{"formula": "PdPt2NiGe2", "sg": "P3m1", "case": "(11-20) surface, 8.0 Å film", "xc": "DFT-HSE06", "vacuum work function [eV]": 4.82}
{"formula": "MoNaKO2F4", "sg": "P4/nmm", "case": "(100) surface, slab thickness = 12.0 Å", "xc": "DFT (LDA)", "remark": "doubtful: the cells may differ in a second way, such as a distortion that only some of them made, so their differences needn't come from the stated change", "calculated direct gap Eg,dir [eV]": 3.005}
{"formula": "scheelite calcium wolframate", "case": "bismuth replacing calcium (Bi_Ca), 12.5% Bi doping", "xc": "DFT-r2SCAN", "cell parameter a [Å]": 5.254, "c-axis lattice parameter [Å]": 11.36, "⟨dNN⟩ (dopant site, 8-fold coordination) [Å]": 2.451, "volume change per atom [%]": 0.575}
{"formula": "AlZn5SeTe5", "sg": "P1", "case": "far pair", "xc": "DFT-HSE06", "remark": "doubtful: it includes the strain energy of another functional's geometry", "defect pairing energy (negative when pairing is favourable) [eV]": 0.130}